monoclinic hafnia, point defect Si_Hf, charge -1, spin 1/2, about C1 symmetry, nucleus: O with 1 Si at 1.67 Å and 2 Hf at 2.11 to 2.19 Å, 1.67 Å from the atom with the most spin
functional: hybrid DFT (HSE06)
principal ¹⁷O hyperfine value (smallest in size): -54.2 MHz
principal ¹⁷O hyperfine value (middle in size): -55.6 MHz
principal ¹⁷O hyperfine value (largest in size): -80.9 MHz
core-polarization part of the isotropic ¹⁷O hyperfine coupling: 5.42 MHz

alpha-quartz SiO2 in P3221, Zr on Si's site, charge -1, spin 1/2, about C2 symmetry, nucleus: O with 2 Si at 1.61 to 1.62 Å, 3.52 Å from the atom with the most spin, mean of 2 alike
functional: hybrid DFT (HSE06)
remark: a lower, rearranged state exists
principal ¹⁷O hyperfine value (smallest in size): -9.78 MHz
principal ¹⁷O hyperfine value (middle in size): -9.82 MHz
principal ¹⁷O hyperfine value (largest in size): -11.5 MHz
core-polarization part of the isotropic ¹⁷O hyperfine coupling: 0.11 MHz

α-Al2O3 in R-3c, interstitial Fe, charge 0, spin 1, about S6 symmetry, nucleus: O with 4 Al at 1.85 to 2.05 Å and 1 Fe at 2.13 Å, 2.13 Å from the atom with the most spin, mean of 6 alike
functional: hybrid DFT (HSE06)
principal ¹⁷O hyperfine value (smallest in size): -14.4 MHz
principal ¹⁷O hyperfine value (middle in size): -14.8 MHz
principal ¹⁷O hyperfine value (largest in size): -23.9 MHz
core-polarization part of the isotropic ¹⁷O hyperfine coupling: 1.07 MHz

IGZO in P2/m, Si_Ga–O_i complex, Ga and Zn ordered in rows, charge 0, spin 1/2, about C1 symmetry, nucleus: O with 1 Si at 1.70 Å and 1 Ga at 1.83 Å, 2.02 Å from the atom with the most spin
functional: hybrid DFT (HSE06)
remark: this charge is never the stable one
principal ¹⁷O hyperfine value (smallest in size): 0.03 MHz
principal ¹⁷O hyperfine value (middle in size): 0.83 MHz
principal ¹⁷O hyperfine value (largest in size): -214 MHz
core-polarization part of the isotropic ¹⁷O hyperfine coupling: 60.7 MHz

wurtzite ZnO in P63mc, Pt on Zn's site, charge +1, spin 1/2, about Cs symmetry, nucleus: O with 3 Zn at 1.93 to 2.03 Å and 1 Pt at 2.03 Å, 2.03 Å from the atom with the most spin, mean of 2 alike
functional: hybrid DFT (HSE06)
principal ¹⁷O hyperfine value (smallest in size): 1.48 MHz
principal ¹⁷O hyperfine value (middle in size): 3.58 MHz
principal ¹⁷O hyperfine value (largest in size): -22.9 MHz
core-polarization part of the isotropic ¹⁷O hyperfine coupling: 5.77 MHz